Computed values

HfZrCN(11-20) surface in No. 160, 9.8 Å film by vdW-DF -> electron work function 2.93 eV
Na4ZrCO6 in C2, (100) surface, 9.3 Å film by DFT (PBE) -> mean nearest-neighbour distance 1.825 angstrom, extent of the slab's atomic coordinates along the surface normal 7.689 angstrom, shortest interatomic distance 1.293 angstrom
In3As2Sb in No. 1 by r2SCAN meta-GGA -> lattice constant a 4.421 angstrom, lattice parameter b 7.685 angstrom, c-axis lattice parameter 11.71 angstrom
HfZr3N4 in C2/m, neutral Zr vacancy (site 1 of 3), 32-atom cell by DFT (PBEsol) -> density of states within about 0.4 eV of the Fermi energy 0.252 states/eV per atom
TiTaNbAl9 in No. 8 by DFT-LDA (remark: doubtful: it includes the strain energy of another functional's geometry) -> energy of mixing ΔE_mix (reference states: TiNb2Al9 and TiTa2Al9, both in space group C2/m) -0.253 meV atom⁻¹
ordered Mg0.6Hg0.4S0.4Te0.6 in No. 8 by SevenNet-0 (machine-learned potential) -> polycrystalline shear modulus in the Voigt-Reuss-Hill approximation 12.50 GPa, Hill Young's modulus E_H 33.83 GPa, ω_max(Γ) of the simulation cell 321.1 1/cm
TiAu4 in No. 87, vanadium replacing Ti, 16.7% V by DFT (PBEsol) -> density of states within about 0.4 eV of the Fermi energy 0.545 states/eV per atom, spin polarisation near the Fermi level 21.85 %, net magnetic moment of the simulation cell (spin only) 2.203 μB, highest spin magnetic moment among all atomic sites 1.965 μB
ordered Mg0.5Zn0.5SiO3 in No. 146 by DFT (PBE) -> C44 57.92 GPa, Poisson's ratio (Voigt–Reuss–Hill average) 0.281, isotropic aggregate V_P 8.424 km s⁻¹, polycrystalline shear wave velocity 4.651 km s⁻¹, Debye temperature (elastic) 736.5 K